Computed values

When Cu3AsS4 [P-43m] is calculated with LDA, the electronic density of states near the Fermi level (within about 0.4 eV) is 0.365 states/eV per atom.